Calculated properties

We ran DFT-PBEsol on a 2D form of HfZrSnSe2S4 and found that its alloy formation energy referenced to the corresponding HfZrSnSe6 and HfZrSnS6 sheets is -1.143 meV per atom.